Calculated properties

DFT-PBEsol gives LaFe₄Al₈ (space group I4/mmm) a density of states within about 0.4 eV of the Fermi level of 0.629 states/eV per atom, a spin polarisation near the Fermi level of -32.55 %, a largest spin moment on one atom of 1.491 μB, a magnetocrystalline anisotropy (positive for an easy axis) of -0.088 meV/atom, a magnetocrystalline anisotropy per volume (positive for an easy axis) of -0.962 MJ/m³ and an orbital moment of the most magnetic element of 0.051 μB. AM05 gives In₃S₄ (space group Fd3̄m) (+2% biaxial strain in the (001) plane) a density of states within about 0.4 eV of the Fermi level of 0.337 states/eV per atom. MS-B86bl gives Hf₄Pt₂In₅ (space group P2/m) a density of states within about 0.4 eV of the Fermi level of 0.475 states/eV per atom. DFT-PBEsol gives SrCaNb2O6 (space group Pmn21) (+1.5% uniaxial strain along [010]) a density of states within about 0.4 eV of the Fermi level of 0.301 states/eV per atom, an energy relative to the unstrained cell of 1.347 meV/atom and a uniaxial stress, positive in tension of 2.469 GPa.